Crystal & Space group & Theory & Result \\
\hline
SrLa12Sn2TcO24 & R-3 & r2SCAN & ρ$_{calc}$ 5.92 g/cm^3; formation energy with respect to competing phases 102 meV/atom; E$_{coh}$ per atom 6.45 eV/atom \\
LaCuTe$_2$ & P3m1 & r2SCAN+rVV10 & ρ$_{calc}$ 6.27 g/cm^3; E$_{coh}$ per atom 4.44 eV/atom \\